{"formula": "MgCuN", "sg": "P42/mmc", "xc": "GGA-PBEsol", "bulk modulus B0 [GPa]": 124}
{"formula": "KHBr2", "sg": "I4/mcm", "xc": "GGA-PBEsol", "bulk modulus B0 [GPa]": 13}